DFT results

[r2SCAN meta-GGA] ZrTiC2 (R-3m), (11-20) surface, 9.5 Å film: computed band gap = 0.00 eV
[HSE06+D3(BJ)] UB2O6 (C2/c): computed band gap = 4.78 eV
[HSE03] Hf3Co2Si4 (C2/m), (110)-oriented surface, d_slab = 14.2 Å: computed band gap = 0.00 eV
[r2SCAN meta-GGA] α-WO3 (P4/ncc), (101)-oriented surface, d_slab = 6.6 Å: computed band gap = 2.62 eV; vs experiment: WO3 (P21/c): band gap 2.6 eV (n-type)
[GW (G0W0 from PBEsol)] BaLi4As2 (R-3m), (10-11)-oriented surface, d_slab = 11.4 Å: computed band gap = 1.96 eV
[HISS] Sn2Pb3S4Se (I4mm), (110)-oriented surface, d_slab = 11.7 Å: computed band gap = 1.27 eV
[SG4] SrBaSi (Pnma), (100)-oriented surface, d_slab = 4.2 Å: computed band gap = 0.26 eV
[HSE06 hybrid DFT] PtCuCaGe2 (I-4m2), (100)-oriented surface, d_slab = 6.3 Å: computed band gap = 0.00 eV
[HSE06 hybrid DFT] Cu2YSi2 (I4/mmm), (100)-oriented surface, d_slab = 3.9 Å: computed band gap = 0.00 eV
[HSE06 hybrid DFT] Pd2Ca5 (C2/c), (001)-oriented surface, d_slab = 7.6 Å: computed band gap = 0.00 eV
[MS-B86bl] PdPtMg4Ge2 (P-6m2), (11-20)-oriented surface, d_slab = 4.4 Å: computed band gap = 0.00 eV
[r2SCAN+SOC] La3Te2S (P-3m1): computed band gap = 0.00 eV